compound; case; method; remark; result
fluorinated wurtzite ZnO(10-10), with 11.9 F per nm²; "O atom (bonded to H and C; donating an H bond to O) of intact adsorbed acetylacetone (enol), coverage 0.75 per nm²"; r2SCAN+rVV10; "the surface is metastable, as it has a lower form; at best metastable, as a reacted form is lower; a bond of the surface opens"; "interatomic distance between bonded O and H atoms 1.01 Å; interatomic distance between bonded O and C atoms 1.32 Å; r(H···O) as hydrogen-bond donor 1.60 Å; perpendicular height above the outermost heavy atom of the adsorbate-free substrate 0.4 Å"
(-111)-oriented monoclinic ZrO2 after surface hydroxylation (4.5 × 10¹⁴ OH/cm² in bridging sites); "surface O atom (bonded to H and Zr, and to Zr of the adsorbate; 0.2 Å above the adsorbate-free surface's top heavy atom) beside the adsorbed product of the step (O)2Zr(NEtMe)2* + H2O → (O)2Zr(NEtMe)(OH)* + HNEtMe (earlier: Zr(NEtMe)4 binds at O-H and loses NEtMe as HNEtMe, then the grafted group loses NEtMe as HNEtMe to another O-H), coverage = 0.75/nm2"; r2SCAN+rVV10; the product may have lower forms; "interatomic distance between bonded O and H atoms 0.96 Å; interatomic distance between bonded O and Zr atoms 2.26 Å; oxygen–zirconium bond distance to the adsorbate 2.30 Å"
hydroxylated (0001) surface of hexagonal La2O3 with 10.0 OH groups per nm²; "surface O atom (bonded to H and La, and to Al of the adsorbate; 1.1 Å above the adsorbate-free surface's top heavy atom) beside the adsorbed product of the step O-H* + O-AlMe(OiPr)* → (O)2Al(OiPr)* + CH4 (earlier: AlMe2(OiPr) monomer binds at O-H and loses Me as CH4), coverage = 0.83/nm2"; r2SCAN+rVV10; "one of several forms of this termination; the surface is metastable, as it has a lower form; the product may have lower forms"; "interatomic distance between bonded O and H atoms 0.96 Å; interatomic distance between bonded O and La atoms 2.75 Å; oxygen–aluminum bond distance to the adsorbate 1.77 Å"
α-quartz SiO2(0001) with a geminal silanol density of 9.7 nm⁻²; "O atom (in a molecule with no bond to the surface; bonded to H and C; donating an H bond to O) of intact adsorbed acetic acid, coverage = 0.70/nm2"; r2SCAN+rVV10; -; "interatomic distance between bonded O and H atoms 1.00 Å; interatomic distance between bonded O and C atoms 1.31 Å; r(H···O) as hydrogen-bond donor 1.67 Å; perpendicular height above the outermost heavy atom of the adsorbate-free substrate 2.3 Å"
GaAs(110) (clean surface); O atom (bonded to H and O, and to Ga of the surface) of intact adsorbed H2O2, coverage = 0.74/nm2; r2SCAN+rVV10; at best metastable, as a reacted form is lower; "interatomic distance between bonded O and H atoms 0.99 Å; O-O bond distance 1.45 Å; d(O–Ga_surf) 2.13 Å; perpendicular height above the outermost heavy atom of the adsorbate-free substrate 1.1 Å"
hydroxylated bixbyite In2O3(111), with 3.4 bridging OH per nm²; "O atom (bonded to H and C, and to In of the surface; donating an H bond to O) of intact adsorbed HCOOH, coverage 0.56 per nm²"; r2SCAN+rVV10; at best metastable, as a reacted form is lower; "interatomic distance between bonded O and H atoms 1.00 Å; interatomic distance between bonded O and C atoms 1.45 Å; d(O–In_surf) 2.33 Å; r(H···O) as hydrogen-bond donor 1.74 Å; perpendicular height above the outermost heavy atom of the adsorbate-free substrate 0.9 Å"